Computed values

1. Ba$_{3}$Cu (space group P4/mmm, tetragonal): r²SCAN average atomic basin volume of barium from Bader analysis 48.7 Å^3, average atomic basin volume of copper from Bader analysis 39.2 Å^3
2. Hf3Zr3FeSn2 (space group P-62m): r²SCAN average atomic basin volume of hafnium from Bader analysis 18.6 Å^3, average atomic basin volume of zirconium from Bader analysis 17.7 Å^3, average atomic basin volume of iron from Bader analysis 22.2 Å^3, average atomic basin volume of tin from Bader analysis 29.9 Å^3
3. ScPd$_{14}$In (space group P4/mmm, tetragonal): r²SCAN average atomic basin volume of scandium from Bader analysis 9.7 Å^3, average atomic basin volume of palladium from Bader analysis 15.9 Å^3, average atomic basin volume of indium from Bader analysis 14.1 Å^3
4. FeTa2O6 (space group P42/mnm): r²SCAN+U average atomic basin volume of iron from Bader analysis 9.5 Å^3, average atomic basin volume of tantalum from Bader analysis 9.0 Å^3, average atomic basin volume of oxygen from Bader analysis 12.9 Å^3